First-principles data

Fm-3m Ir(110) on Pnma InSbS3(001) by r2SCAN+rVV10 -> shortest distance across the interface 2.29 Å, interface dipole potential 0.25 eV
FeNi3(111)/Sb2Te3(0001) by r2SCAN+rVV10 -> shortest distance across the interface 2.57 Å, interface dipole potential 0.81 eV
NbAu2(10-10)/SnSe(100) [Pnma] by r2SCAN+rVV10 -> shortest distance across the interface 2.54 Å, interface dipole potential 0.48 eV
Ni2Si(101)/AlP(110) by r2SCAN+rVV10 -> shortest distance across the interface 2.16 Å, interface dipole potential 0.18 eV
RuAl(100)/AgIn5Se8(001) by r2SCAN+rVV10 -> shortest distance across the interface 2.39 Å, interface dipole potential -0.43 eV
WSi2(001)/Cs2HgO2(001) by r2SCAN+rVV10 -> shortest distance across the interface 3.56 Å, interface dipole potential 1.82 eV
monoclinic MoO2(10-1)/SnWO4(010) by r2SCAN+rVV10 -> shortest distance across the interface 2.44 Å, interface dipole potential 2.02 eV
NbP(101)/Mg2GeO4(110) by r2SCAN+rVV10 -> shortest distance across the interface 1.95 Å, interface dipole potential -0.41 eV
V2AlC(0001)/SiGe(110) by r2SCAN+rVV10 -> shortest distance across the interface 2.35 Å, interface dipole potential 0.06 eV
YB12(110)/ZnPdF6(01-12) by r2SCAN+rVV10 -> shortest distance across the interface 1.35 Å, interface dipole potential -4.61 eV
tetragonal YSi2(103)/SiSe2(100) by r2SCAN+rVV10 -> shortest distance across the interface 3.06 Å, interface dipole potential 0.31 eV
NdSb(100)/rhombohedral MoS2(0001) by r2SCAN+rVV10 -> shortest distance across the interface 3.16 Å, interface dipole potential -0.64 eV
Ag3Sn(001)/Sm2O2Se(01-11) by r2SCAN+rVV10 -> shortest distance across the interface 2.31 Å, interface dipole potential 0.52 eV
R-3 Y6WO12(10-11) on I-42d SiO2(101) by r2SCAN+rVV10 -> shortest distance across the interface 1.60 Å
I4/mmm SrGa4(112) on R3m RbIO3(11-20) by r2SCAN+rVV10 -> shortest distance across the interface 1.99 Å, interface dipole potential 0.17 eV
Ni3Se2(10-11)/InF3(11-20) by r2SCAN+rVV10 -> shortest distance across the interface 1.96 Å, interface dipole potential -1.43 eV
I-42m V3S(100) on F-43m AlSb(110) by r2SCAN+rVV10 -> shortest distance across the interface 2.32 Å, interface dipole potential -0.54 eV
ScB2(11-20)/hexagonal GaN(11-20) by r2SCAN+rVV10 -> shortest distance across the interface 1.55 Å, interface dipole potential 0.07 eV
Pd2Ge(10-10)/AlInP2(100) [zincblende (110)] by r2SCAN+rVV10 -> shortest distance across the interface 2.32 Å, interface dipole potential -0.23 eV
Pnma Ru2Si(010) on C2/m SrBi2O4(100) by r2SCAN+rVV10 -> shortest distance across the interface 2.25 Å, interface dipole potential 2.09 eV
Pm-3m TiTc(110) on F-43m InP(110) by r2SCAN+rVV10 -> shortest distance across the interface 2.37 Å, interface dipole potential 0.56 eV
Ti5Al2C3(0001)/CaNb2O6(010) by r2SCAN+rVV10 -> shortest distance across the interface 1.97 Å, interface dipole potential 0.67 eV
InSb(111)A/WS2(0001) by r2SCAN+rVV10 -> shortest distance across the interface 3.33 Å
Fm-3m NiSi2(110) on F-43m AlSb(110) by r2SCAN+rVV10 -> shortest distance across the interface 2.44 Å, interface dipole potential 0.20 eV